- a free-standing (011) film of 7 cation layers cut from antipolar orthorhombic (Pbca) ZrO2, indexed on a 10.1 × 5.3 × 5.1 Å cell, bare: one-shot HSE06 on r²SCAN+rVV10 orbitals and geometries (remark: this method missed its lab check; the k-mesh can miss a band edge) ionization energy from the bulk VBM averaged over both surfaces 7.61 eV
- free-standing (101) slab of polar orthorhombic (Pca21) Hf0.5Zr0.5O2 with 8 cation layers, c as the polar axis, Hf layers alternating with Zr layers, each surface carrying 5 adsorbed H2O per 37 Å²: r²SCAN+rVV10 (remark: not checked against measurements; some molecules are loosely bound and turn easily; sensitive to the arrangement of H; the k-mesh can miss a band edge) ionization potential E_vac − E_VBM at the positively polarized surface 3.90 eV, E_vac − E_VBM at the negative polar surface 7.63 eV, EA of the positively polarized surface 0.76 eV, depth of the conduction band minimum below the vacuum level of the negative polar face 4.49 eV, calculated E_gap (counting any surface states) 3.14 eV
- free-standing (111) slab of polar orthorhombic (Pca21) HfO2 with 5 cation layers, P ∥ c, 2 × (O → 2 F) per face, 45 Å² cell: r²SCAN+rVV10 (remark: the same calculation in HSE06 missed its lab check; it may have no barrier to the lower form; only metastable; the k-mesh can miss a band edge) ionisation energy from the bulk band edge (polarisation's positive face) 8.24 eV, IE from the bulk valence band edge (P⁻ face) 9.89 eV